Simulation summary

formula; space group; system; theory; remark; result
Ir(100) slab with a NH3 adsorbate layer; -; cell cross-section 1.19 nm^2; harmonic free energies on RPBE//rev-vdW-DF2; rough, and ignores reactions; "equilibrium areal density of the adsorbate at 200 °C and a NH3 pressure of 10 Pa 0.0 per nm²; equilibrium areal density of the adsorbate at 300 °C and a NH3 pressure of 10 Pa 0.0 per nm²; equilibrium areal density of the adsorbate at 400 °C and a NH3 pressure of 10 Pa 0.0 per nm²"
I/Ru(0001) (EtCp precoverage 1.9 nm⁻²); -; cell cross-section 1.59 nm^2; r2SCAN+rVV10//rev-vdW-DF2; "the same calculation in rev-vdW-DF2 missed its lab check on clean surfaces; the clean surface's cell may differ in width"; ΔE_ads relative to the clean surface (positive = weaker adsorption) 0.12 eV
initially clean Cu(111) with 27.3 H atoms added per nm²; -; recoil ejection of Cu from the surface, kick along the outward normal to the Cu atom, which has 9 Cu-Cu and 4 Cu-H bonds to the surface and lies 0.98 Å below the highest atom, 0.66 nm² cell at 0 K, one trajectory after a recoil of 6.027 eV, the departing fragment being the kicked atoms with any ligands that hung on them, less any that have broken away; r2SCAN molecular dynamics; may be off, as the trajectory didn't conserve energy well; "departing fragment's kinetic energy normal to the surface at 13.58 fs 5.83 eV; departing fragment's kinetic energy normal to the surface at 24.33 fs 5.66 eV; departing fragment's kinetic energy normal to the surface at 37.48 fs 5.00 eV; departing fragment's kinetic energy normal to the surface at 50.68 fs 4.03 eV; departing fragment's kinetic energy normal to the surface at 66.08 fs 3.01 eV; departing fragment's kinetic energy normal to the surface at 83.69 fs 2.16 eV"
a 3-atom Fe cluster on β-Si3N4(10-10) with 4.5 NH2 and 4.5 NH per nm²; -; -; r2SCAN+rVV10; "this method missed its lab check; reactions weren't searched for, so a lower one may exist"; relative energy of the surface-bond-cleaving geometry versus the lowest-lying intact geometry -0.30 eV
amorphous Ga-Zn-O with Ga:Zn = 1:5; -; "O atom (bonded to 4 Zn; 3.87 Å from the defect) at interstitial H (charge +1; as a hydroxyl; nearest metals Zn at 2.3 Å, Zn at 2.3 Å, Zn at 2.4 Å, Zn at 2.6 Å and Zn at 2.9 Å)"; LAK on r2SCAN geometries; "such values missed their lab check; a learned potential made the glass"; ¹⁷O quadrupolar coupling constant C_Q -1.77 MHz
amorphous In-Ga-Zn oxide (In:Ga:Zn = 1:2:1); -; "Ga atom (bonded to 4 O; 3.98 Å from the defect) at an O vacancy holding two H (charge +2; as one H on metal and a hydroxyl; the missing O was bonded to 1 In, 1 Ga and 1 Zn; nearest metals Zn at 1.9 Å, Ga at 2.1 Å, In at 2.9 Å, Ga at 3.3 Å and Ga at 3.3 Å)"; DFT (r2SCAN); "such values missed their lab check; a learned potential made the glass"; "⁷¹Ga quadrupolar coupling constant C_Q -11.5 MHz; EFG tensor asymmetry 0.46"
HfO2 layer on the (001) surface of silicon; -; "O atom (bonded to 1 Si at 1.63 Å and 1 Hf at 1.98 Å with an angle of 148°; 3.2 Å from the defect's centre; 0.9 Å into the amorphous HfO2 from the interface) at a Si dangling bond (backed by three Si) (charge -1; 0.3 Å into the Si from the interface) in a stack"; r2SCAN ΔSCF on HSE06 geometries; "atoms' shifts narrowly missed their lab check; one small model of the interface"; ΔBE(O 1s) vs. the interior mean of defect-free amorphous HfO2 -0.44 eV
clean (001) face of TiSi2 in the C54 structure; -; "surface Si atom (bonded to Si and 4 Ti, and to W of the adsorbate; 0.1 Å below the adsorbate-free surface's top heavy atom) beside reacted WCl5 (split into Cl4W (on Si and Ti) and Cl (on Ti)), at a coverage of 0.64/nm²"; RPBE ΔSCF on r2SCAN+rVV10 geometries; "its lab check passed, but had no case like this; the thin slab distorts; the surface is metastable, as it has a lower form; other products may be lower"; "Si 2p3/2 core-level binding energy relative to EF (calibrated against one experimental peak) 99.35 eV; EB(Si 2p3/2) − EB(substrate Si 2p3/2) 0.28 eV"
fluorinated wurtzite ZnO(10-10), with 11.9 F per nm²; -; ligand transfer F* + TaCl5 → Cl* + TaFCl4, which hands Cl to a top Zn atom (originally bonded to 4 F and 1 O), 1.34 nm² cell; transition-state theory on rev-vdW-DF2//r2SCAN+rVV10; "r2SCAN+rVV10 missed its lab check on barriers; a higher saddle may lie on the way; a lower path may exist; the products lie above the transition state; the surface is metastable, as it has a lower form"; "common logarithm of the elementary-step rate constant in s⁻¹ at 150 °C, referenced to the adsorbed state 10.4; common logarithm of the elementary-step rate constant in s⁻¹ at 250 °C, referenced to the adsorbed state 10.9; common logarithm of the elementary-step rate constant in s⁻¹ at 350 °C, referenced to the adsorbed state 11.2"
Si vacancy close to the interface between pseudomorphic Si and the underlying Si0.75Ge0.25(001); -; 7.4 Å deep on the Si side of interface 1, 4 Si bonds at the site; hybrid DFT (HSE06); "one site in one model; this method missed its lab check"; A_iso(29Si) of the atom with the highest spin population, q = -1 -363.4 MHz
hydroxylated monoclinic-phase HfO2(001) at 7.6 bridging OH per nm²; -; "reaction O-AlEt2* + H2O → O-AlEt(OH)* + C2H6 (co-reactant's ligand exchange; following O-H* + AlEt3 → O-AlEt2* + C2H6; the grafted Al is bonded to two O of the surface), slab area 1.06 nm² per cell"; r2SCAN+rVV10; not checked against measurements; "E_ads before reaction (negative = bound) -1.05 eV; net energy change from isolated reactants to isolated products -2.33 eV; relative energy of the adsorbed product state before desorption (separated reactants = 0) -2.71 eV; ΔE for desorption of the volatile product 0.38 eV"
α-AlF3 (11-20); -; reaction Al(NH3)2* + 3 F* → Al vacancy + AlF3(NH3)2(g) at a top Al atom (originally bonded to 5 F), 1.39 nm^2 surface supercell; rev-vdW-DF2//r2SCAN+rVV10; "not checked against measurements; a state may be metastable"; energy to desorb the etch product 4.31 eV
wurtzite AlN with Zn on 16.7% of the cation sites and Ti on 16.7% of the cation sites; -; (0001) film at 0% biaxial strain, one quasi-random Al32Zn8Ti8N48 cell, lowest unconstrained path found for polarization reversal in 48 formula units; HSE06 on r2SCAN+rVV10 geometries; -; theoretical energy gap (at the transition state) 2.3 eV
gas-phase dissociative ionization e⁻ + BCl2(hfac) → BCl(hfac) + Cl⁺ + 2 e⁻; -; hfac: hexafluoroacetylacetonato; PBE0-D3(BJ)//ωB97X-D3(BJ); not checked against measurements; thermochemical threshold Eth(0 K) 15.51 eV
SiO2 on Si0.75Ge0.25(110) strained to Si; -; Si dangling bond (backed by three Si, a centre of the Pb family) near the interface, 0.9 Å into the Si0.75Ge0.25 from interface 1, total charge 0, reaction: Si-H + H′2 → Si-H′ + HH′; hybrid DFT (HSE06); "one path at one site in one model; this method missed its lab check"; "IS energy vs. isolated neutral passivated site + H2(g) 0.11 eV; energy of the transition state with respect to a lone neutral passivated site and a free H2 molecule 2.74 eV; energy of the final configuration relative to an isolated uncharged passivated centre and one H2 molecule in vacuum 0.12 eV"
hexagonal Co; P6_3/mmc, No. 194; substrate-free layer, 3.96 nm thick, parallel to the (0001) plane, number of atomic layers: 20, T: 300 K, transport axis: [11-20]; r2SCAN on rescaled PBEsol geometries; not checked against measurements; "ballistic conductance per unit width at E − EF = -0.2 eV 50.9 G₀/nm; ballistic conductance per unit width at E − EF = -0.1 eV 51.7 G₀/nm; ballistic conductance per unit width at E − EF = +0.1 eV 54.7 G₀/nm; ballistic conductance per unit width at E − EF = +0.2 eV 57.3 G₀/nm"